BiNiPoO6 (P-31c)
functional: HSE06
computed minimum direct band gap: 0.79 eV

RbCeTeSe (R3m, no. 160)
functional: r2SCAN+rVV10
CBM effective mass: 19.00 m0

PbIn2ThTe4 (P2/m, no. 10)
functional: HSE06
computed minimum direct band gap: 0.66 eV
computed Eg (with SOC): 0.43 eV
computed minimum direct band gap with spin-orbit coupling: 0.63 eV

Fe4Co3 (R3m, no. 160)
functional: r²SCAN
real part ε1 of the complex permittivity for 633 nm light: -3.2
imaginary dielectric function ε2(633 nm): 18

LaYAuZn (F-43m, no. 216)
functional: r²SCAN
remark: metallic, and in good metals electrons carry most of the heat
K/μ: 2.74
longitudinal elastic wave velocity (vl): 3.55 km/s
transverse speed of sound: 1.76 km/s
average elastic wave velocity vm: 1.98 km/s
Debye characteristic temperature: 201 K
κ_min: 0.46 W m⁻¹ K⁻¹

Eu2PBr (R-3m)
functional: r2SCAN+rVV10
density of electronic states at εF: 0.40 per eV per atom

Ge4SiSe6 (Cc)
functional: r2SCAN+rVV10
density-of-states mass of conduction electrons: 4.7 m0
CB effective density of states at 300 K: 2.6e+20 cm⁻³
E_CB2 − E_CB1: 0.00 eV
effective mass of a hole (m*h): 0.85 m0
valence-band density-of-states effective mass: 2.2 m0
effective density of states for holes at T = 300 K: 8.4e+19 cm⁻³

La3NiCu (C2/m, no. 12)
functional: r²SCAN
net spin moment: 0.16 Bohr magnetons per atom

lanarkite (monobasic lead sulfate)
functional: r²SCAN
Bader volume averaged over Pb sites: 22.7 Å^3
Bader volume averaged over S sites: 3.6 Å^3
Bader volume averaged over O sites: 15.3 Å^3

Hf3Zr4P8 (C2/m, no. 12)
functional: r²SCAN
position of the reflectivity dip: 510 nm
R at the reflectance dip: 34 %

Y2Co2Zn (Immm, no. 71)
functional: r²SCAN
unscreened intraband plasma energy: 3.75 eV
lowest bare plasma energy over all polarisations: 3.13 eV
lowest-energy plasmon: 13.09 eV
−Re(ε)/Im(ε) at a wavelength of 633 nm: 0.00
solar absorptivity of the opaque material: 44 %
visible transmittance T_vis at a film thickness of 10 nm: 25 %

C27H27NO4 (P1)
functional: r2SCAN+rVV10
computed minimum direct band gap: 4.15 eV

Sc4CoCu3 (P4/mmm, no. 123)
functional: r²SCAN
C11: 152 GPa
C12: 68.5 GPa
C13: 69.7 GPa
C33: 149 GPa
C44: 51.2 GPa
C66: 52.8 GPa

Ba4BiOTe (Cmcm)
functional: HSE06
computed band gap Eg: 0.00 eV

CaLaMg2 (Fm-3m, no. 225)
functional: r²SCAN
remark: metallic, and in good metals electrons carry most of the heat
electronic thermal conductivity κe at 300 K estimated using the Wiedemann-Franz law: 18 W m⁻¹ K⁻¹
K/μ: 1.61
longitudinal elastic wave velocity (vl): 4.33 km/s
transverse speed of sound: 2.52 km/s
average elastic wave velocity vm: 2.80 km/s
Debye characteristic temperature: 264 K
κ_min: 0.52 W m⁻¹ K⁻¹

ZrMnGa (Imma, no. 74)
functional: r²SCAN
magnetisation μ0M: 0.57 T
DOS spin polarization at EF: -19 %